DFT results

vdW-DF2 run on BaAlBSnO6 [R3] (remark: doubtful: the cell and its end members may not have kept one structure) finished: energy of mixing from BaB2SnO6 and BaAl2SnO6 in the R-3 structure = 99.47 meV/atom